crystal; space group; system; functional; remark; result
cobalt disilicide; Fm-3m, No. 225; nickel on the silicon site; PBEsol; not checked against measurements; "formation energy relative to the most stable Ni site in the extreme Co-rich limit, where a native defect has zero formation energy 1.82 eV; formation energy relative to the most stable Ni site in the extreme Si-rich limit, where a native defect has zero formation energy 3.10 eV; relative formation energy of Ni (most stable site = 0) at chemical potentials midway between the two limits 2.46 eV"
Ru2Al3; I4/mmm, No. 139; nickel on the aluminum site, aluminum site, Wyckoff 2a; RPBE; not checked against measurements; "formation energy relative to the most stable Ni site in the extreme Ru-rich limit, where a native defect has zero formation energy 0.25 eV; formation energy relative to the most stable Ni site in the extreme Al-rich limit, where a native defect has zero formation energy 2.86 eV; relative formation energy of Ni (most stable site = 0) at chemical potentials midway between the two limits 1.12 eV"